DFT-r2SCAN gives the point defect Er_Al in AlInP2 (P-4m2) a net atomic charge of Er from Bader analysis, defect charge state 0 of 1.77 e.

DFT-PBEsol gives wurtzite-structure GaN containing 16.7 at.% magnesium and 16.7 at.% hafnium relative to total cations ((0001) film at 0% biaxial strain, one quasi-random Ga32Mg8Hf8N48 cell, uniform polarization reversal through the layered hexagonal structure) (remark: the same calculation in r2SCAN+rVV10 missed its lab check; real films switch at far lower fields) an E_c,int from the path's maximum slope, forward direction of 25.9 MV/cm and an E_c,int from the path's maximum slope, backward direction of 26.3 MV/cm.

ωB97X-D3(BJ) predicts that the abstraction reaction Ru(cymene)(tmm) + CH3 -> Ru(cyclo[C(CH(CH2)(CH3))CHCHC(CH3)CHCH])(tmm) + CH4 (gas phase) (cymene: p-cymene, tmm: trimethylenemethane) has a ΔS‡ (298 K, 1 bar, doublet path, vs. separated reactants) of -136.8 J/(mol K) and a ZPVE term in the enthalpy barrier for the doublet channel with respect to infinitely separated reactants of -3.5 kJ mol⁻¹.

r2SCAN molecular dynamics predicts that the recoil ejection of SiF from the surface of H-terminated Si(110) (initially one H per surface Si) with 0.8 H atoms per nm² replaced by F (kick along the outward normal to the group SiF as a whole, which has 3 Si-Si bonds to the surface and whose Si lies 1.31 Å below the highest atom, 1.25 nm² cell at 0 K, one trajectory after a recoil of 10.1 eV) has a SiF kinetic energy perpendicular to the surface at 93.6 fs of 0.99 eV and a SiF kinetic energy perpendicular to the surface at 120.6 fs of 0.64 eV.